{"compound": "tetragonal Ni₂Co₃ intermetallic", "space_group": "#139", "method": "PBEsol", "volume [Å³ per atom]": 10.5}